{"formula": "splitting of a free NH2F molecule into neutral NHF and H fragments", "xc": "r²SCAN-D4//ωB97X-D3(BJ)", "remark": "not checked against measurements", "BDE at 0 K [eV]": 3.60}
{"formula": "diamond cubic Si", "sg": "Fd-3m", "case": "Te on Si's site next to interstitial C, charge +2", "xc": "r2SCAN", "remark": "such values missed their lab check; one k-point can split like atoms by about 0.3 eV; the frozen core may make Si's shifts 10 to 20% too large", "initial-state chemical shift of the silicon 2p binding energy for one atom 1.1 Å from the centre of the defect, referenced to the perfect lattice [eV]": 0.78, "initial-state chemical shift of the silicon 2p binding energy for one atom 1.8 Å from the centre of the defect, referenced to the perfect lattice [eV]": 0.93, "initial-state chemical shift of the silicon 2p binding energy for one atom 2.7 Å from the centre of the defect, referenced to the perfect lattice [eV]": 0.41, "initial-state chemical shift of the silicon 2p binding energy for one atom 3.3 Å from the centre of the defect, referenced to the perfect lattice [eV]": 0.42, "initial-state chemical shift of the silicon 2p binding energy for one atom 3.5 Å from the centre of the defect, referenced to the perfect lattice [eV]": 0.75, "initial-state Si 2p core-level binding-energy shift relative to the perfect crystal (single atom 3.8 Å from the defect center, lower value of the 2 inequivalent sites at that distance) [eV]": 1.11}
{"formula": "decomposition of surface-bound CH3CH(CH3)NC(CH3)O to surface-bound CH3C(CH3)NC(CH3)O and hydrogen adatom on Cu(111)", "xc": "harmonic transition-state theory on rev-vdW-DF2", "remark": "this method missed its lab check on barriers", "log10(kf/s⁻¹) at 200 °C": 1.2, "log10(kf/s⁻¹) at 300 °C": 3.3, "log10(kf/s⁻¹) at 400 °C": 4.8, "log10 of the reverse rate constant in s⁻¹ at 300 °C, per site at unit coverages": 10.1}
{"formula": "clean TiN(100) surface", "case": "C atom (bonded to H and 2 C) of intact adsorbed acetylacetone (enol), coverage 0.86 per nm²", "xc": "RPBE ΔSCF on r²SCAN+rVV10 geometries", "remark": "its lab check passed, but had no case like this", "binding energy of the C 1s photoemission line (zero at the Fermi level, calibrated using one measured line) [eV]": 284.46}
{"formula": "wurtzite ZnO", "sg": "P6_3mc, hexagonal", "case": "Ag_Zn–H_i, charge 0, Cs symmetry, local vibrational mode: the 2nd highest of 4, a bend or wag of H across its bond to O", "xc": "r2SCAN", "mode kinetic energy fraction on the defect H": 0.91, "normalized kinetic energy distribution (KED) weight in the mode for a neighboring O atom 0.98 Å away from the defect's H": 0.06, "vibration angle of the defect's H atom with respect to the c-axis [degrees]": 16}
{"formula": "amorphous InGaZnO4 of low density (5.24 g/cm³)", "case": "9 non-hydroxyl O atoms (those within 4 Å of the defect) at interstitial H (charge +1; as a hydroxyl; nearest metals In at 2.6 Å, In at 2.7 Å, In at 2.7 Å, Zn at 2.7 Å and Zn at 3.6 Å)", "xc": "r2SCAN", "remark": "not checked against measurements; a learned potential made the glass; without the cell's charged background, about 0.2 eV higher per unit of positive charge", "average initial-state O 1s BE shift vs. the same atoms in the defect-free cell [eV]": 0.21}
{"formula": "bare α-quartz SiO2(0001), closed by siloxane bridges", "case": "reaction SiMe3(NMe2) → SiMe3* + NMe2* (dissociative adsorption), 1.44 nm² cell", "xc": "rev-vdW-DF2//r²SCAN+rVV10", "remark": "r2SCAN+rVV10 missed its lab check on barriers; may be largely strain", "barrier height referenced to the adsorbed state [eV]": 3.36, "TS energy vs. separated reactants [eV]": 2.91, "reverse activation barrier Ea(rev) [eV]": 0.06, "effective energy barrier (largest climb from any state to any later state on the path) [eV]": 3.36}
{"formula": "gaseous CF2CO", "case": "10 Pa in 100 Pa of N2", "xc": "unimolecular rate theory on CCSD(T)//PBE0-D3(BJ)", "remark": "the same calculation in ωB97M-V missed its lab check on main-group rates; faster routes may be missing", "lg(k_upper / s⁻¹) at 100 °C, one-step unimolecular decomposition, sum over channels": 7.0, "lg(k_upper / s⁻¹) at 200 °C, one-step unimolecular decomposition, sum over channels": 6.9, "lg(k_upper / s⁻¹) at 300 °C, one-step unimolecular decomposition, sum over channels": 6.9, "lg(k_upper / s⁻¹) at 400 °C, one-step unimolecular decomposition, sum over channels": 6.8}
{"formula": "SiClCH3 adsorbed on Si-terminated C49-TiSi2(021) (axes a < c < b)", "xc": "RPBE//rev-vdW-DF2", "remark": "the same calculation in rev-vdW-DF2 missed its lab check", "reaction energy of formation from gaseous CH4, SiH4, HCl and H2 [eV]": -0.57}
{"formula": "gaseous InCl(AsH3)", "case": "name: (arsine)chloroindium", "xc": "ωB97M-V without VV10//ωB97X-D3(BJ)", "remark": "not checked against measurements", "isotropic static electronic polarizability [Å³]": 14.4}
{"formula": "amorphous InGaZnO_x (In/Ga/Zn molar ratio 1/3/2)", "case": "O atom (bonded to 1 In, 1 Ga and 1 Zn; 3.56 Å from the defect) at interstitial H (charge +1; as a hydroxyl; nearest metals Zn at 2.2 Å, Zn at 2.4 Å, Ga at 2.4 Å, Zn at 2.5 Å and Zn at 2.5 Å)", "xc": "HSE06 on r²SCAN geometries", "remark": "such values missed their lab check; a learned potential made the glass", "¹⁷O quadrupolar coupling constant C_Q [MHz]": 5.33}
{"formula": "adsorbed C2H4 on W(110)", "xc": "detailed balance with unit sticking on rev-vdW-DF2", "remark": "this method missed its lab check on binding energies", "log10(kd/s⁻¹) for desorption at 200 °C": -3.1, "log10(kd/s⁻¹) for desorption at 300 °C": 0.4, "log10(kd/s⁻¹) for desorption at 400 °C": 2.8}